Pb(C4H3O6)(H2O)⁻ (aq), distorted seesaw, singlet, ligand bound by 1 alcohol O, 1 alcohol OH and 1 carboxyl O, protonated at coordinated alcohol O; ligand, in any protonation state: L-tartrate by ωB97M-V/SMD//B3LYP-D4 with no outer waters → partial charge on Pb from IAO population analysis 1.28 e, intrinsic atomic orbital charge on the L-tartrate ligand -2.31 e, net IAO charge on the coordinated water molecule 0.03 e, IAO partial charge of the most positively charged hydrogen atom 0.412 e